With TASK on r2SCAN geometries, we obtain for CdTe (F-43m) with Al replacing 3.12% of the Cd atoms (4.5×10²⁰ cm⁻³) (neutral dopant repeated periodically, cell clamped at the dopant-free r2SCAN+rVV10 lattice, SO coupling ignored) (remark: the same calculation in HSE06 missed its lab check) a calculated change in the band gap (undoped host with as many electrons in jellium) of -0.032 eV.
Calculations on InN:Sn (P6₃mc) with [Sn] = 8.9×10²⁰ cm⁻³ (2.78% of In sites) (periodic dopants in the neutral charge state, lattice vectors of the r2SCAN-relaxed undoped host, spin-orbit effects omitted) with HSE06 on r2SCAN geometries (remark: this method missed its lab check) yield a calculated change in the band gap (undoped host with as many electrons in jellium) of -0.088 eV, a rise of the absorption edge (undoped host with as many electrons in jellium) of 1.678 eV, an optical effective mass (undoped host with as many electrons in jellium) of 0.381 m_e and a unscreened plasma energy (undoped host with as many electrons in jellium) of 1.80 eV.